Within revPBE, TaVCN (P4/mmm) is found to have a DOS within ~0.2 eV of E_F of 0.659 states/eV per atom, a Fermi velocity averaged over the Fermi surface of 4.601 10⁵ m/s, a spin polarization near the Fermi level of 31.83 % and a maximum local spin moment of 0.645 μ_B.
Within DFT (PBEsol), AuGaTe2 (P4/nmm) is found to have a DOS within ~0.2 eV of E_F of 0.419 states/eV per atom.
W2CoAl5 (P4/mmm) (under uniaxial strain of +0.5% in the [100] direction) was studied in PW91, where its DOS within ~0.2 eV of E_F equals 0.410 states/eV per atom, its spin polarization near the Fermi level equals -54.21 %, its maximum local spin moment equals 1.241 μ_B, its ΔE vs. the undeformed cell equals 0.169 meV per atom and its uniaxial stress σ (positive in tension) equals 0.740 GPa.
ZrNbSi2 (Pmmm) was studied in revPBE, where its DOS within ~0.2 eV of E_F equals 0.567 states/eV per atom and its Fermi velocity averaged over the Fermi surface equals 5.180 10⁵ m/s.
FeMnAsCl (Pmm2) was studied in DFT (PBEsol), where its DOS within ~0.2 eV of E_F equals 0.617 states/eV per atom, its Fermi velocity averaged over the Fermi surface equals 2.683 10⁵ m/s, its spin polarization near the Fermi level equals 35.89 % and its maximum local spin moment equals 2.786 μ_B.
Within DFT-LDA, TaMoS2Se2 (P-6m2) is found to have a DOS within ~0.2 eV of E_F of 0.457 states/eV per atom.
Within DFT (r2SCAN), Ta2Cr2CN3 (C2/m) is found to have a DOS within ~0.2 eV of E_F of 0.363 states/eV per atom.
Within TPSS, half-Heusler IrMnSb (+2.4% [001] uniaxial strain, lateral dimensions fixed) is found to have a DOS within ~0.2 eV of E_F of 0.535 states/eV per atom, a Fermi velocity averaged over the Fermi surface of 4.149 10⁵ m/s, a spin polarization near the Fermi level of 33.51 % and a maximum local spin moment of 3.341 μ_B.
Ga4N3As (P3m1) (+3% uniaxial strain along [1-100]) was studied in DFT-LDA, where its DOS within ~0.2 eV of E_F equals 0.105 states/eV per atom, its ΔE vs. the undeformed cell equals 5.320 meV per atom and its uniaxial stress σ (positive in tension) equals 4.752 GPa.
PbZnTe2 (R-3m) (at 1 GPa) was studied in DFT (PBE), where its DOS within ~0.2 eV of E_F equals 0.186 states/eV per atom and its Fermi velocity averaged over the Fermi surface equals 5.799 10⁵ m/s.
Within TPSS, Hf2Ti3N5 (R-3m) is found to have a DOS within ~0.2 eV of E_F of 0.376 states/eV per atom.
Within DFT (r2SCAN), WCoSi2 (P4/mmm) is found to have a DOS within ~0.2 eV of E_F of 0.686 states/eV per atom.
Within DFT-LDA, CoZnTe2 (R3m) is found to have a DOS within ~0.2 eV of E_F of 0.789 states/eV per atom, a Fermi velocity averaged over the Fermi surface of 3.688 10⁵ m/s, a spin polarization near the Fermi level of -4.80 % and a maximum local spin moment of 0.872 μ_B.
ZrTa2Si6 (C222) was studied in rSCAN, where its DOS within ~0.2 eV of E_F equals 0.202 states/eV per atom.
PtNiGeSi (P21) (under uniaxial strain of -2.25% in the [100] direction) was studied in DFT-LDA, where its DOS within ~0.2 eV of E_F equals 0.413 states/eV per atom, its ΔE vs. the undeformed cell equals 2.549 meV per atom and its uniaxial stress σ (positive in tension) equals -2.425 GPa.
Within rSCAN, Ti2V2Si3Ge (Pm) (under uniaxial strain of -1.2% in the [100] direction) is found to have a DOS within ~0.2 eV of E_F of 0.642 states/eV per atom.